Simulation summary

hexagonal CuHfGe in No. 194 by DFT-PBEsol → enthalpy of formation -0.51 eV per atom
tetragonal Al4CuCo3 in No. 123 by mBEEF (remark: doubtful: it includes the strain energy of another functional's geometry) → enthalpy of formation -0.60 eV per atom
orthorhombic Re2NbWTe8 in No. 44 by MACE-MPA-0 (machine-learned potential) (remark: doubtful: it includes the strain energy of another functional's geometry) → enthalpy of formation -0.03 eV per atom
tetragonal HgPbSTe in No. 119 by DFT-HSE06 → enthalpy of formation -0.19 eV per atom
orthorhombic Al2Sr2Se5 in No. 46 by DFT-PBEsol → enthalpy of formation -1.31 eV per atom
tetragonal Ni2Pd9Te in No. 123 by MACE-MPA-0 (machine-learned potential) → enthalpy of formation -0.04 eV per atom
tetragonal SnPt5Sb in No. 123 by DFT-r2SCAN → enthalpy of formation -0.34 eV per atom
triclinic Pt4Ge in No. 2 by PET-OMat-S (machine-learned potential) → enthalpy of formation -0.21 eV per atom
trigonal Tl2PtF6 in No. 164 by DFT-r2SCAN → enthalpy of formation -1.85 eV per atom
triclinic AlGaHgSe3Te in No. 1 by DFT-HSE06 (remark: doubtful: it includes the strain energy of another functional's geometry) → enthalpy of formation -0.65 eV per atom
rhombohedral CdMg3GeO6 in No. 160 by DFT-PBEsol → enthalpy of formation -1.92 eV per atom
orthorhombic Al6RuCu5 in No. 65 by WC → enthalpy of formation -0.29 eV per atom
orthorhombic Co4SSe3 in No. 31 by DFT-r2SCAN → enthalpy of formation -0.22 eV per atom
rhombohedral Al4B3P3As4 in No. 160 by DFT-r2SCAN → enthalpy of formation -0.19 eV per atom
rhombohedral Hf5C4N in No. 166 by OFR2 (remark: doubtful: it includes the strain energy of another functional's geometry) → enthalpy of formation -1.35 eV per atom
rhombohedral Sn6AuAg2Ni3Pd3 in No. 146 by TM (remark: doubtful: it includes the strain energy of another functional's geometry) → enthalpy of formation -0.34 eV per atom